Calculated properties

monoclinic C2 Mn4 Mo1 (space group C2/c, no. 15), element: Mn; r2SCAN, initial state alone; mean initial-state estimate of the Mn 2p3/2 binding energy 638.37 eV; range of the initial-state estimates of Mn 2p3/2 over the sites 0.13 eV